Simulation summary

At the r²SCAN molecular dynamics level, one impact of a neutral 14.3 eV Xe atom on adsorbate-free Pt(111) (angle to normal: 45°, impact parameters: 0.94 Å and 1.90 Å (two top-layer Pt atoms), slab temperature: 0 K, depth origin: topmost host atom, positive downward) (remark: one trajectory, not a mean) shows a net potential-energy increase ΔEp after 307.9 fs of 2.26 eV.
According to r²SCAN+rVV10, the reaction Si-C + CH3OH → Si-OCH3 + H-C of one molecule with one Si-C bond in hydrogenated amorphous silicon carbonitride (SiCN:H) with 39% H (modelled as Si36N22C28H54) (at one 1.89 Å bond picked as typical, with the attacked Si bonded to 3 N and 1 C, and the leaving C to 2 H and 2 Si at angles of 107°, 110° and 115° to the bond) (remark: barely checked against measurements; the glass is a bond-switching model; probably about 0.2 eV too low, to judge by coupled cluster on molecules) has a saddle-point energy (isolated molecule + pristine glass taken as zero) of 2.55 eV and a reaction barrier measured from the molecule's most stable state beside the bond of 3.17 eV.
At the RPBE//r²SCAN+rVV10 level, the reaction O-H* + MoOCl4 → O-MoOCl3* + HCl on Ru(0001) surface covered by disordered RuO2 with 3.8 OH/nm² (Ru native-oxide model) (surface cell area 1.57 nm²) (remark: r2SCAN+rVV10 missed its lab check on barriers; its electronic state is in doubt; one patch of a glass that a learned potential made; other bonds change too) shows an energy of the transition state with respect to the separated reactants of 1.18 eV.
At the HSE06//r²SCAN+rVV10 level, the reaction O(g) → O(surface) on Cl-terminated Si0.5Ge0.5(100)-(2×1) (one Cl per dimer atom) after adsorption of 13.1 O atoms/nm² (1.23 nm² supercell) (remark: r2SCAN+rVV10 missed its lab check on metals; a rebuilt layer, which a real surface needn't reach; one random arrangement of the alloy) shows an avg. reaction energy, zero to current coverage of -6.39 eV.
According to ωB97M-V//ωB97X-D3(BJ), free-electron attachment to vapor-phase AlCl3(PH3) releasing one chlorine atom and leaving AlCl2(PH3)⁻ as a loosely bound adduct of its fragments (remark: not checked against measurements) has a reaction threshold energy from thermochemistry at 0 K of 3.16 eV.
At the r²SCAN+rVV10 level, one Ga atom on a free-standing 1H-WSe2 sheet with an isolated W vacancy (landing site when arriving from above) shows a Bader charge on the Ga atom of 1.10 e, a m_Hirshfeld(Ga) of 0.08 Bohr magnetons, a net spin moment of 3 Bohr magnetons and a shortest Ga-Se distance of 2.58 Å.
At the HSE06 on r²SCAN geometries level, an O vacancy (charge +1; the missing O was bonded to 1 In and 3 Zn; nearest metals In at 2.2 Å, Zn at 2.4 Å, Zn at 2.5 Å, Zn at 2.6 Å and Zn at 3.3 Å) in amorphous InZnO_x (In/Zn = 1/2) (remark: not checked against measurements; a learned potential made the glass; the structure isn't a minimum in HSE06; it may ionize in a larger cell; this form is never the stable one in HSE06) shows a standard deviation σ of the entire In, Ga and H hyperfine pattern in ESR of 406.4 mT, a residual In, Ga and H hyperfine-induced ESR width without the dominant nucleus (SD of the full spectrum about its centre) of 4.6 mT and a spin-density participation ratio normalised to a cell of about 160 atoms of 0.032.
According to TASK, V_O with added H near the a-SiO2/a-InGaZnO4 interface (within non-crystalline SiO2, 5.6 Å from interface no. 1) (remark: one site in one model; the passivant doesn't stay bonded at the defect; an unsure charge correction; its depth differs with its charge; the same calculation in HSE06 missed its lab check) has a thermodynamic charge-state transition energy (+3/+1) measured from the valence band top of amorphous InGaZnO4 of 1.14 eV.
At the r²SCAN+rVV10 on rescaled r²SCAN geometries level, one N atom captured by the Pd monovacancy in palladium silicide [P-62m] (lowest-energy Pd site, N coordinated by 2 Si, vacancy formation energy included, N referenced to N2 gas and Pd to the pure element) (remark: not checked against measurements) shows a dissolution energy neglecting zero-point vibrations of 2.97 eV and a solution energy with zero-point vibrational energy (ZPVE) evaluated at the r2SCAN level of 2.97 eV.
At the optB88-vdW//rev-vdW-DF2 level, atomic H adsorbed on Si-terminated CoSi2(111) precovered with 4.0 (Cp) per nm² (supercell area of 1.49 nm²) (remark: the same calculation in rev-vdW-DF2 missed its lab check on clean surfaces; the clean surface's cell may differ in width) shows an adsorption energy relative to that on the clean surface (positive = destabilized) of -0.11 eV.
According to HSE06 on r²SCAN geometries, a metal with a share of the trapped electrons at an O vacancy (charge 0) in amorphous indium gallium zinc oxide with an atomic ratio of In:Ga:Zn = 1:2:1 (remark: such values missed their lab check, which had only other elements; a learned potential made the glass; some sites include a lasting rearrangement of the glass) has a 11-site mean of the magnitude of C_Q = eQV_zz/h for In-115 where the atom in question is In of 307 MHz, a minimum magnitude of the ¹¹⁵In quadrupolar coupling constant C_Q over 11 In sites of 164 MHz, an unsigned quadrupolar coupling C_Q of the ¹¹⁵In nucleus, greatest value among 11 sites where the species is In of 407 MHz, a 1σ scatter of absolute ¹¹⁵In C_Q values over 11 sites occupied by In of 82 MHz, an average magnitude of C_Q = e²qQ/h for ¹¹⁵In over the 7 sites with In–O coordination number 4 of 330 MHz and an average magnitude of C_Q = e²qQ/h for ¹¹⁵In over the 3 sites with In–O coordination number 5 of 221 MHz.
At the GGA-PBEsol level, anatase TiO2:B,F (1 B replacing Ti, 1 F replacing O, 8-formula-unit cell) (most stable of the configurations tested, unstressed P1 structure, axes as in ideal anatase with a ≤ b, single-domain constant-strain values at 0 K) (remark: the same calculation in r2SCAN+rVV10 missed its lab check; the cell is polar, so this may be a frozen ferroelectric's response) shows a mean zero-frequency dielectric permittivity ε(0) of 39.1, a static relative permittivity along the a axis of 51.7, a b-axis static dielectric constant of 39.9 and a total (ionic + electronic) dielectric constant in the c direction of 25.9.